[an optimally tuned hybrid (PBE-based)] Cs3SbS3 [P213]: tuned amount of Fock exchange in the short range = 31.9 %, spread of the WF selected for tuning = 4.18 Å²
[r²SCAN] lead hexaboride (PbB₆) [Pm3̄m, #221]: volume per atom = 11 Å^3/atom
[GGA-PBE] La2O2(CO3) [Ama2]: ρ_calc = 5.24 g/cm3, energy relative to the most stable decomposition products = 20 meV/atom, crystal binding energy relative to isolated atoms = 6.80 eV atom⁻¹
[r²SCAN] Ca3Mg2Si2B12 [I4/mmm]: E_f = -0.4 eV atom⁻¹
[PBE0] sodium lithium rhodium hydride Na₂LiRhH₄ [I4/mmm, #139]: computed minimum direct energy gap = 1.40 eV, ρ_calc = 3.06 g/cm3
[r2SCAN+D4] NS₂O₂ [Cm, #8]: volume per atom = 16 Å^3/atom
[r2SCAN+U+rVV10] ZnFeOCl3 [Pmm2]: net spin moment = 0.0 Bohr magnetons per atom
[r2SCAN+rVV10] mercurous oxide (Hg₂O) [P1̄, #2]: elastic shear modulus = 9.7 GPa, Young's modulus = 27.3 GPa